DFT results

Within r2SCAN, a neutral Cu vacancy in CuInSe2 (P-4m2) (32-atom cell) is found to have a mean outward displacement of first-shell atoms from the defect site of -0.060 angstrom and a maximum change in position of a host atom of 0.063 angstrom.